YAuTe2 in Cm by r2SCAN+rVV10 shifted to the HSE06 gap → theoretical onset above band gap 0.30 eV, onset of direct absorption at 10 per μm 1.91 eV, direct absorption at 589 nm 17 per μm, efficiency of an ideal solar cell 0.5 μm thick by direct absorption 14.3 %
Cs3La2PuSe6 in C2/m by r2SCAN+rVV10 shifted to the HSE06 gap → theoretical onset above band gap 0.67 eV, onset of direct absorption at 10 per μm 4.07 eV, direct absorption at 589 nm 0.00 per μm, efficiency of an ideal solar cell 0.5 μm thick by direct absorption 2.8 %